Task: estimate the harmonic transition-state theory on RPBE//rev-vdW-DF2 result for the reaction Ta((CH3)3CN)(CH3NCH2)(N(CH3)2)2* → Ta((CH3)3CN)(N(CH3)2)2* + CH3NCH2* on N-terminated ε-TaN(10-11).
Answer: lg(k_fwd/s⁻¹) at 200 °C 11.1, lg(k_fwd/s⁻¹) at 300 °C 11.4, lg(k_fwd/s⁻¹) at 400 °C 11.6 and log10 of the site-normalized backward rate constant in s⁻¹ at unit coverages, 300 °C -4.6